RhNiAs (rhodium nickel arsenide) in P4/nmm, (100) surface plane, thickness t = 7.1 Å; PBEsol; work function: 4.87 eV